ωB97M-V//ωB97X-D3(BJ) run on gaseous AsOI, name: iodooxoarsenic finished: As 4p weight in the excess-electron MO of the relaxed anion = 68 %, O 2p weight in the excess-electron MO of the relaxed anion = 24 %, I 5p weight in the excess-electron MO of the relaxed anion = 5 %, RMS orbital radius of the additional electron in the relaxed negative ion = 1.8 angstrom
ωB97M-V//ωB97X-D3(BJ) run on gaseous AsS, name: arsenic monosulfide finished: As 4p weight in the excess-electron MO of the relaxed anion = 64 %, S 3p weight in the excess-electron MO of the relaxed anion = 35 %, RMS orbital radius of the additional electron in the relaxed negative ion = 1.9 angstrom
ωB97M-V//ωB97X-D3(BJ) run on gaseous AsClBr, name: bromochloroarsenic (remark: a ground state's spin is unsure) finished: As 4p weight in the excess-electron MO of the relaxed anion = 85 %, Br 4p weight in the excess-electron MO of the relaxed anion = 7 %, Cl 3p weight in the excess-electron MO of the relaxed anion = 6 %, RMS orbital radius of the additional electron in the relaxed negative ion = 1.8 angstrom
ωB97M-V//ωB97X-D3(BJ) run on gaseous AsOF, name: fluorooxoarsenic finished: As 4p weight in the excess-electron MO of the relaxed anion = 69 %, O 2p weight in the excess-electron MO of the relaxed anion = 24 %, RMS orbital radius of the additional electron in the relaxed negative ion = 1.8 angstrom